DFT results

compound, space group, case, experimental value, theory, remark, result
CsRbScTlCl6, F-43m, -, -, PET-OMat-S+D3(BJ) (machine-learned potential), -, energy of formation -2.1 eV per atom
tetragonal ZrO₂(101) slab, -, 14.7 Å film, "ZrO2 (tetragonal, P42/nmc): mean surface energy = 0.9 J/m² (powder, nanostructure, surface enthalpy, nanocrystalline, area from XRD crystallite size, oxide melt solution calorimetry)", r2SCAN, -, surface energy 1.3 J/m²
Al4HfZrC5, R3m, "neutral C vacancy (site 5 of 5), 33-atom cell", -, LDA, -, density of states within about 0.4 eV of the Fermi level 0.083 states/eV per atom
Ni₃Co(100) slab, I4/mmm, 3.5 Å film, -, PET-OMat-S (machine-learned potential), -, surface energy 2.4 J/m²
Cd3ZnS2Se2, Cm, "(010) surface, 6.3 Å film", -, LDA, -, computed band gap 1.6 eV
W₃NbTe₈, Pm, "Sn atom occupying a Nb lattice site, 1 in 4", -, PBE+D3(BJ), -, density of states within about 0.4 eV of the Fermi level 0.374 states/eV per atom
Ti₂SiGe₃(100) slab, C2, 4.3 Å film, -, PBE, -, mean distance to the nearest neighbour 2.578 Å; distance between the film's outermost nuclei 3.035 Å; shortest distance between two atoms 2.566 Å
SrPbZrHfO6, I-4, -, -, mBJ, doubtful, mean electron mass 0.57 electron masses
ZnCdTe₂(11-20) slab, P3m1, 6.7 Å film, -, SevenNet-l3i5 (machine-learned potential), -, surface energy 0.2 J/m²
Sb₂SeS₂, Pnma, -, -, LDA, -, mean electron mass 0.35 electron masses
MoWSeTe₃, P3m1, "neutral antisite W on the Mo sublattice, 24-atom cell", -, PBE0@PBE, -, computed widest gap near the Fermi level 1.741 eV; computed gap between filled and empty levels 1.741 eV
PdCo₆(100) slab, C2/m, 8.4 Å film, -, PBE, -, density of states within about 0.2 eV of the Fermi level 1.069 states/eV per atom; spin polarisation near the Fermi level -72.29 %; largest spin moment on one atom 1.956 μB
Ga₂TeS, -, two-dimensional structure, -, vdW-DF-cx, -, electron affinity 4.0 eV
wurtzite CdTe, P6₃mc, "In atom occupying a Cd lattice site, 1 in 18", -, PBE, doubtful, net spin moment of the cell 0.243 μB; largest spin moment on one atom 0.048 μB
alpha-cristobalite SiO2, P43212, "(100) surface, 5.0 Å film", SiO2 (phase not stated): mean surface energy = 0.287 J/m² (surface free energy in vacuo), PBEsol, -, surface energy 0.7 J/m²
Ga₃AlTe₂SeS, -, two-dimensional structure, -, PBE0@PBE, doubtful, electron affinity 3.4 eV